DFT results

Formula; System; Functional; Remark; Ec − ε(2+/0) [eV]; ε(2+/0) − Ev [eV]
self-trapped holes (a peroxide at charge +2) in amorphous InGaZnO4 (cooled at 270 K/ps); on atoms within a few Å of an O site at the top of the valence band, originally bonded to Zn at 1.95 Å, In at 2.10 Å, Ga at 2.12 Å, Ga at 2.13 Å; r2SCAN meta-GGA; "a learned potential made the glass; not checked against measurements, and a related check on crystals missed; one site in one model; includes a lasting rearrangement of the glass; the holes would rather be in the valence band"; 1.44; -0.12